DFT results

ωB97M-V//ωB97X-D3(BJ) run on gaseous Cu(acac)(NMe3), name: (acetylacetonato)(trimethylamine)copper finished: Cu 3d share of the orbital emptied by vertical ionization = 57 %, O 2p share of the orbital emptied by vertical ionization = 24 %, Cu 4s share of the orbital emptied by vertical ionization = 7 %, root-mean-square radius of the orbital emptied by vertical ionization = 1.6 Å